First-principles data

Task: estimate the RPBE on rescaled r²SCAN geometries result for migration of the P interstitial in TiSi2 in Cmcm, No. 63 (at rest P takes a site of Si and pushes that atom out) (remark: not checked against measurements; the lowest interstitial has a host atom off its site, which may take a high barrier to reach; in the undisturbed crystal it would dissolve less, bind to vacancies more strongly and perhaps move faster; a lower path may have been missed; reaching this path from the most stable site may cost more).
Answer: migration barrier for 3D diffusion without ZPE correction 1.29 eV and 3D diffusion barrier with r2SCAN zero-point correction 1.29 eV

Q: What does RPBE on rescaled r²SCAN geometries give for C migration by the interstitial mechanism in TiB2 in P6/mmm (remark: not checked against measurements; one hop wasn't confirmed by a DFT saddle, so a barrier may be higher; reaching this path from the most stable site may cost more)?
A: The migration barrier for 3D diffusion without ZPE correction is 0.67 eV and the 3D diffusion barrier with r2SCAN zero-point correction is 0.61 eV.

Task: estimate the PBEsol on rescaled r²SCAN geometries result for migration of the F interstitial in RuTi in Pm-3m, No. 221 (remark: not checked against measurements).
Answer: migration barrier for 3D diffusion without ZPE correction 0.56 eV and 3D diffusion barrier with r2SCAN zero-point correction 0.56 eV

Task: estimate the r²SCAN+rVV10 on rescaled r²SCAN geometries result for migration of the S interstitial in WSi2 in I4/mmm, No. 139 (remark: not checked against measurements).
Answer: migration barrier for 3D diffusion without ZPE correction 1.88 eV and 3D diffusion barrier with r2SCAN zero-point correction 1.84 eV